{"formula": "ordered Si0.5Ge2.5N4", "sg": "#6", "case": "neutral Si_Ge (site 4 of 5), calculated in a cell of 28 atoms", "xc": "GGA-PBEsol", "average displacement of first-nearest-neighbor atoms away from the defect site [Å]": -0.080, "maximum host-atom displacement [Å]": 0.089}
{"formula": "ordered Si0.5Ge0.5", "sg": "#6", "case": "neutral V_Si (site 1 of 4), calculated in a cell of 32 atoms", "xc": "GGA-PBE", "average displacement of first-nearest-neighbor atoms away from the defect site [Å]": -0.198, "maximum host-atom displacement [Å]": 0.494}
{"formula": "ordered Hf0.5Zr0.5O2", "sg": "#7", "case": "neutral V_O (site 1 of 4), calculated in a cell of 24 atoms", "xc": "GGA-PBE", "average displacement of first-nearest-neighbor atoms away from the defect site [Å]": 0.002, "maximum host-atom displacement [Å]": 0.064}
{"formula": "ordered Ta0.75Nb0.25C", "sg": "#166", "case": "neutral V_C (next to 3 Nb and 3 Ta), calculated in a cell of 32 atoms", "xc": "GGA-PBE", "average displacement of first-nearest-neighbor atoms away from the defect site [Å]": 0.060, "maximum host-atom displacement [Å]": 0.065}
{"formula": "ordered Ta0.875Nb0.125C", "sg": "#12", "case": "neutral V_C (site 1 of 4), calculated in a cell of 32 atoms", "xc": "GGA-PBE", "average displacement of first-nearest-neighbor atoms away from the defect site [Å]": 0.053, "maximum host-atom displacement [Å]": 0.062}
{"formula": "ordered AlAs0.5P0.5", "sg": "#115", "case": "neutral V_P, calculated in a cell of 32 atoms", "xc": "GGA-PBE", "average displacement of first-nearest-neighbor atoms away from the defect site [Å]": -0.182, "maximum host-atom displacement [Å]": 0.215}
{"formula": "MoWGeSi3", "sg": "#11", "case": "neutral V_Si (next to 2 Ge, 2 Mo, 3 Si and 3 W), calculated in a cell of 24 atoms", "xc": "GGA-PBE", "average displacement of first-nearest-neighbor atoms away from the defect site [Å]": -0.032, "maximum host-atom displacement [Å]": 0.147}
{"formula": "Ge3C", "sg": "#115", "case": "neutral V_Ge (next to 2 C and 2 Ge), calculated in a cell of 32 atoms", "xc": "GGA-PBE", "average displacement of first-nearest-neighbor atoms away from the defect site [Å]": -0.104, "maximum host-atom displacement [Å]": 0.546}
{"formula": "ε-Ti2N", "case": "neutral V_Ti, calculated in a cell of 24 atoms", "xc": "GGA-PBE", "average displacement of first-nearest-neighbor atoms away from the defect site [Å]": 0.025, "maximum host-atom displacement [Å]": 0.111}
{"formula": "ordered Hf0.25Ti0.75O2", "sg": "#115", "case": "neutral V_Ti (site 2 of 2), calculated in a cell of 48 atoms", "xc": "GGA-PBE", "average displacement of first-nearest-neighbor atoms away from the defect site [Å]": 0.233, "maximum host-atom displacement [Å]": 0.539}
{"formula": "Hf2TiC2N", "sg": "#107", "case": "neutral V_C (next to 5 Hf and 1 Ti), calculated in a cell of 30 atoms", "xc": "r2SCAN meta-GGA", "average displacement of first-nearest-neighbor atoms away from the defect site [Å]": 0.075, "maximum host-atom displacement [Å]": 0.151}
{"formula": "ordered Ge0.25Si0.75O2", "sg": "#65", "case": "neutral Ge_Si (site 1 of 2), calculated in a cell of 24 atoms", "xc": "GGA-PBEsol", "average displacement of first-nearest-neighbor atoms away from the defect site [Å]": 0.065, "maximum host-atom displacement [Å]": 0.081}
{"formula": "ordered Ge0.5Si0.5O2", "sg": "#82", "case": "neutral Ge_Si, calculated in a cell of 30 atoms", "xc": "GGA-PBE", "average displacement of first-nearest-neighbor atoms away from the defect site [Å]": 0.127, "maximum host-atom displacement [Å]": 0.147}
{"formula": "GaIn2P3", "sg": "#156", "case": "neutral V_Ga, +0.5% biaxial strain in the (0001) plane (cubic {111}), 24-atom supercell", "xc": "GGA-PBEsol", "average displacement of first-nearest-neighbor atoms away from the defect site [Å]": -0.145, "maximum host-atom displacement [Å]": 0.491}
{"formula": "β-GaS", "case": "neutral Ga_S, calculated in a cell of 32 atoms", "xc": "PBE+D3(BJ)", "average displacement of first-nearest-neighbor atoms away from the defect site [Å]": 0.038, "maximum host-atom displacement [Å]": 0.097}
{"formula": "TaWMo", "sg": "P3m1", "case": "neutral Mo-on-Ta antisite, 27-atom cell", "xc": "GGA-PBE", "average displacement of first-nearest-neighbor atoms away from the defect site [Å]": -0.023, "maximum host-atom displacement [Å]": 0.036}
{"formula": "HgCdSSe", "sg": "#156", "case": "neutral V_Cd, calculated in a cell of 36 atoms", "xc": "GGA-PBE", "average displacement of first-nearest-neighbor atoms away from the defect site [Å]": -0.080, "maximum host-atom displacement [Å]": 0.235}
{"formula": "tetragonal GeAs", "case": "neutral V_As, calculated in a cell of 32 atoms", "xc": "GGA-PBE", "average displacement of first-nearest-neighbor atoms away from the defect site [Å]": -0.094, "maximum host-atom displacement [Å]": 0.608}
{"formula": "ordered SnS0.5Se1.5", "sg": "#156", "case": "neutral V_S, calculated in a cell of 24 atoms", "xc": "PBE+D3(BJ)", "average displacement of first-nearest-neighbor atoms away from the defect site [Å]": 0.044, "maximum host-atom displacement [Å]": 0.655}
{"formula": "In5Ag2", "sg": "#12", "case": "neutral V_In (site 3 of 3), calculated in a cell of 28 atoms", "xc": "r2SCAN meta-GGA", "average displacement of first-nearest-neighbor atoms away from the defect site [Å]": -0.178, "maximum host-atom displacement [Å]": 1.397}
{"formula": "half-Heusler SnAuSc", "case": "neutral V_Sc, calculated in a cell of 24 atoms", "xc": "GGA-PBEsol", "average displacement of first-nearest-neighbor atoms away from the defect site [Å]": 0.012, "maximum host-atom displacement [Å]": 0.056}
{"formula": "Ge11Si", "sg": "#1", "case": "neutral Si_Ge (site 11 of 11), calculated in a cell of 24 atoms", "xc": "GGA-PBE", "average displacement of first-nearest-neighbor atoms away from the defect site [Å]": -0.039, "maximum host-atom displacement [Å]": 0.047}
{"formula": "Si2N2O", "sg": "#36", "case": "neutral V_N, calculated in a cell of 30 atoms", "xc": "GGA-PBEsol", "average displacement of first-nearest-neighbor atoms away from the defect site [Å]": -0.085, "maximum host-atom displacement [Å]": 0.298}
{"formula": "Al3AsP2", "sg": "P3m1", "case": "neutral Al-on-P antisite (site 1 of 2), 24-atom cell", "xc": "r2SCAN meta-GGA", "average displacement of first-nearest-neighbor atoms away from the defect site [Å]": 0.161, "maximum host-atom displacement [Å]": 0.196}